Computed values

With r2SCAN ΔSCF, we obtain for a Ti atom (bonded to 1 O at 1.97 Å and 5 N at 2.05 to 2.21 Å; bonded to the added O; in the electrode's outer plane) at interstitial O (1.9 Å into the amorphous Al2O3 from the electrode's outer plane) in a stack of a-Al2O3 between two TiN(001) contacts (remark: atoms' shifts narrowly missed their lab check; one small model of the interface; the stack has a lower, rebuilt form; includes a wider rearrangement of the stack) a core-level Ti 2p binding-energy shift (relative to the same atom without the defect) of 0.29 eV.